Calculated properties

* Au2B2S2TeSe (space group C2): r²SCAN mean electron effective mass 0.16 electron masses
* Mg2CdI6 (space group C2/m): r²SCAN+rVV10 mean electron effective mass 0.82 electron masses
* InSH (space group No. 6), +1% uniaxial strain along [001]: r²SCAN+D3(BJ) mean electron effective mass 0.33 electron masses
* Hf₃Si₃N₈ (space group No. 5): WC mean electron effective mass 0.66 electron masses